Co3Fe2Er (P6/mmm, #191)
functional: r²SCAN
remark: 4f moments left out
ferromagnetic stabilization energy at fixed geometry: 163.0 meV per magnetic atom
Δ(E_AFM − E_FM) per +1% volumetric strain: -0.63 meV per magnetic atom
ratio of magnetic moment magnitudes, parallel to antiparallel spin order: 1.06

γ-AlO2H (Cmc21, #36)
functional: r2SCAN+rVV10
magnetization M: 0.00 μ_B/atom

T2-phase Ta5GeB2(001) slab
functional: r²SCAN
work function φ: 4.57 eV

CoMn2Si (I-4m2, #119)
functional: PBEsol+DMFT at 600 K with a fixed double counting, paramagnetic
DMFT-calculated electronic gap of the paramagnet: 0.0 eV
largest instantaneous local magnetic moment along one axis from DMFT: 2.89 μB
maximum single-axis long-lived local moment of the paramagnetic phase from DMFT: 2.44 μB

V3CaO6 (P21/c, #14)
functional: r2SCAN+U
ΔH_f: -2.74 eV atom⁻¹

B35 FeGe
functional: r²SCAN
remark: the magnetic order is undecided
magnetization M: 0.00 μ_B/atom
expt.: FeGe (B20, P213): saturation moment per atom 0.5 μB (bulk, field-saturated helimagnet)

Ga6Ti(10-10) slab (P63/mmc, #194)
functional: r²SCAN
γ_surf: 0.76 J/m²

Cs2CoF6 (Fm-3m), (111) surface, no spin
functional: r²SCAN
work function φ: 6.73 eV

Co4Fe5Ge (C2/m, #12)
functional: r²SCAN
remark: the crystal is unstable
negative of the reaction energy (−ΔE_r) with solid S: 1.069 eV per S atom

YMnSi (Pnma)
functional: r2SCAN with spin-orbit coupling in second variation
orbital contribution μ_L to the moment of the most magnetic atom in r²SCAN: 0.002 μB

CaNi4P3 (Pnma)
functional: r²SCAN
modulus of rigidity (G): 48 GPa
Young's modulus E: 127 GPa

Na2CdCl4 (Pbam)
functional: r2SCAN+rVV10
calculated band-gap energy: 4.36 eV

Na5GaGe2 (Ibam)
functional: r²SCAN
calculated band-gap energy: 0.00 eV

ZnHgMg2S4 (I-42m, #121)
functional: HSE06
calculated smallest direct band-gap energy E_g,dir: 2.83 eV

Fe2YGe2 (I4/mmm, #139)
functional: r²SCAN
volume per atom: 16.7 Å^3/atom

Mn3NiY4O12(1-12) slab (P-1, #2)
functional: r²SCAN
γ_surf: 1.30 J/m²